DFT-r2SCAN run on TiCu2Si2 in I4/mmm finished: average volume per atom = 13 Å^3/atom